First-principles data

HISS predicts that an O_3≡Si• defect near the SiO$_{2}$/Si(001) interface (model 3) (3.6 Å into the amorphous SiO2 from interface 2, total charge 0, reaction: Si-H + HCl → Si-Cl + H2) (remark: one path at one site in one model; not checked against measurements) has a relative energy of the initial configuration (zero: neutral passivated defect alone + gaseous HCl) of 0.06 eV, a relative energy of the transition structure (zero: neutral passivated defect alone + gaseous HCl) of 1.91 eV, a final-state energy relative to the isolated neutral passivated site and gas-phase HCl of -0.34 eV and a reaction energy at infinite separation of reactants and products of -0.68 eV.